DFT results

We ran r²SCAN ΔSCF on r²SCAN+rVV10 geometries on a C atom (in C7H11NTi; bonded to H, 2 C and Ti; one of 5 alike) of the adsorbed product of the step O-H* + O-Ti(C5H5)(NMe2)2* → (O)2Ti(C5H5)(NMe2)* + HNMe2 (earlier: TiCp(NMe2)3 binds at O-H and loses NMe2 as HNMe2) on hydroxylated anatase TiO2(001), with 4.7 terminal OH per nm² (coverage 0.78 per nm²) (remark: not checked against measurements; the real surface's full reconstruction is left out; the product may have lower forms) and found that its core-level C 1s binding-energy shift (relative to C bonded to H, 2 C and Ti in gaseous TiCp(NMe2)3) is 0.03 eV, its initial-state part of the C 1s shift (relative to C bonded to H, 2 C and Ti in gaseous TiCp(NMe2)3) is 0.94 eV and its final-state (screening) part of the C 1s shift (relative to C bonded to H, 2 C and Ti in gaseous TiCp(NMe2)3) is -0.91 eV.
When a C atom (in C8H20HfN2; bonded to 2 H, N and C; C-N 1.45 Å, C-C 1.53 Å) of the adsorbed product of the step O-Hf(NEt2)3* + H → O-Hf(NEt2)2* + HNEt2 (earlier: Hf(NEt2)4 binds at O-H and loses NEt2 as HNEt2) on (101) face of alpha-cristobalite SiO2 carrying 4.9 hydroxyls per square nanometre as single silanols (at a coverage of 0.61/nm²) is calculated with HSE06 ΔSCF on r²SCAN+rVV10 geometries (remark: not checked against measurements; the product may have lower forms), the core-level C 1s binding-energy shift (relative to C bonded to 2 H, N and C in gaseous Hf(NEt2)4, a mean over 8 such atoms) is 0.33 eV.
We ran PBEsol ΔSCF on r²SCAN+rVV10 geometries on a C atom (bonded to 3 H and N; one of 4 alike) of intact adsorbed Hf(NEtMe)4 on Cu(111) (clean surface) (at a coverage of 0.67/nm²) (remark: not checked against measurements) and found that its core-level C 1s binding-energy shift (relative to C bonded to 3 H and N in gaseous Hf(NEtMe)4, a mean over 4 such atoms, after adding the adsorbate-free surface's work function) is -0.61 eV.
When a C atom (bonded to H, 2 C and Pt, and to W of the surface) of intact adsorbed Pt(MeCp)Me3 on W(110) (clean surface) (at a coverage of 0.88/nm²) is calculated with RPBE ΔSCF on r²SCAN+rVV10 geometries (remark: not checked against measurements; partly dissociated, with a bond stretched by over 18%; at best metastable, as a reacted form is lower), the core-level C 1s binding-energy shift (relative to C bonded to H, 2 C and Pt in gaseous Pt(MeCp)Me3, 1.41, 1.43 and 2.33 Å from its heavy neighbours, after adding the adsorbate-free surface's work function) is -1.25 eV.
We ran r²SCAN ΔSCF on r²SCAN+rVV10 geometries on a C atom (bonded to 3 C and Hf) of intact adsorbed Hf(MeCp)2Me(OMe) on Ru(0001) (clean surface) (at a coverage of 0.63/nm²) (remark: not checked against measurements; partly dissociated, with a bond stretched by over 18%; at best metastable, as a reacted form is lower) and found that its core-level C 1s binding-energy shift (relative to C bonded to 3 C and Hf in gaseous Hf(MeCp)2Me(OMe), after adding the adsorbate-free surface's work function) is -0.11 eV, its initial-state part of the C 1s shift (relative to C bonded to 3 C and Hf in gaseous Hf(MeCp)2Me(OMe), after adding the adsorbate-free surface's work function) is 1.97 eV and its final-state (screening) part of the C 1s shift (relative to C bonded to 3 C and Hf in gaseous Hf(MeCp)2Me(OMe), after adding the adsorbate-free surface's work function) is -2.08 eV.
We ran RPBE ΔSCF on r²SCAN+rVV10 geometries on a C atom (bonded to 3 F and C; one of 2 alike) of intact adsorbed hexafluoroacetylacetone (enol) on bare TiN (100) substrate (at a coverage of 0.86/nm²) (remark: not checked against measurements; at best metastable, as a reacted form is lower) and found that its core-level C 1s binding-energy shift (relative to C bonded to 3 F and C in gaseous Hhfac, a mean over 2 such atoms, after adding the adsorbate-free surface's work function) is -4.04 eV.
We ran RPBE ΔSCF on r²SCAN+rVV10 geometries on a C atom (bonded to O and Co, and to Rh of the surface; one of 3 alike) of intact adsorbed Co(CO)3(NO) on bare Rh(111) (coverage 1.01 per nm²) (remark: not checked against measurements; at best metastable, as a reacted form is lower) and found that its C 1s BE shift (adsorbate-free surface WF added, ref. C bound to O and Co in Co(CO)3(NO) gas) is -2.87 eV.
When a C atom (in C8H18HfO2; bonded to 3 H and C; one of 6 alike) of the adsorbed product of the step O-H* + O-Hf(OtBu)3* → (O)2Hf(OtBu)2* + tBuOH (earlier: Hf(OtBu)4 binds at O-H and loses OtBu as tBuOH) on surface-hydroxylated m-HfO2(-111) (2.3 OH_t and 2.3 OH_br per nm²) (at a coverage of 0.76/nm²) is calculated with r²SCAN ΔSCF on r²SCAN+rVV10 geometries (remark: not checked against measurements; the product may have lower forms), the core-level C 1s binding-energy shift (relative to C bonded to 3 H and C in gaseous Hf(OtBu)4) is -0.38 eV, the initial-state part of the C 1s shift (relative to C bonded to 3 H and C in gaseous Hf(OtBu)4) is 0.47 eV and the final-state (screening) part of the C 1s shift (relative to C bonded to 3 H and C in gaseous Hf(OtBu)4) is -0.85 eV.
When S on C's site next to Ti on Si's site in 4H-SiC [P63mc] (4H polytype, charge +2, on the C site with 4 Si at 1.89 Å and the Si site with 4 C at 1.88 to 1.89 Å, atom: C with 3 Si at 1.85 to 1.89 Å and 1 Ti at 1.97 Å, 2.0 Å from the defect) is calculated with HSE06 ΔSCF on r²SCAN geometries (remark: such values missed their lab check), the C 1s core-level shift relative to the same site in the perfect crystal is 0.26 eV and the C 1s core-level shift with respect to the site-averaged pristine bulk value is 0.24 eV.
When a C atom (bonded to 1 H at 1.10 Å and 3 Si at 1.89 Å; bonded to the added H; 3.0 Å into the 4H-SiC from the interface) at interstitial H (charge +1; 2.1 Å into the 4H-SiC from the interface) in a stack of SiO2 on (1-100) 4H-SiC is calculated with r²SCAN ΔSCF on HSE06 geometries (remark: atoms' shifts narrowly missed their lab check; one small model of the interface), the defect-induced shift in the C 1s binding energy of the same atom is 1.13 eV.
We ran r²SCAN ΔSCF on r²SCAN+rVV10 geometries on a C atom (in C6H7N; bonded to 2 C and N) of reacted aniline (bonded to the surface, from which H2S came loose) on zinc-blende ZnS(110) with one H2S per outermost Zn, two thirds intact and one third as SH + H (at a coverage of 0.82/nm²) (remark: not checked against measurements; the surface is metastable, as it has a lower form; other products may be lower) and found that its C 1s binding energy shift vs. C bound to N and 2 C in gaseous aniline is -0.73 eV, its initial-state part of the C 1s shift (relative to C bonded to N and 2 C in gaseous aniline) is 0.65 eV and its final-state (screening) part of the C 1s shift (relative to C bonded to N and 2 C in gaseous aniline) is -1.38 eV.
When a C atom (bonded to 3 C and Ru) of intact adsorbed Ru(EtCp)2 on clean NiSi(010) (Pnma setting, b the shortest axis) (at a coverage of 0.44/nm²) is calculated with PBEsol ΔSCF on r²SCAN+rVV10 geometries (remark: not checked against measurements; the thin slab distorts; the surface is metastable, as it has a lower form; partly dissociated, with a bond stretched by over 18%), the core-level C 1s binding-energy shift (relative to C bonded to 3 C and Ru in gaseous Ru(EtCp)2, after adding the adsorbate-free surface's work function) is -0.54 eV.